Computed values

Cl4CsMn [R-3, no. 148], element: Mn by r²SCAN+U (U by linear response) → E_g (r2SCAN+U, own U, V = 0) 0.68 eV
ferrous chloride (FeCl2) [C2/m, no. 12], element: Fe by r²SCAN+U (U by linear response) → E_g (r2SCAN+U, own U, V = 0) 4.24 eV
iron(II) titanate (FeTiO3) [P-1, no. 2], element: Fe by r²SCAN+U (U by linear response) → E_g (r2SCAN+U, own U, V = 0) 4.09 eV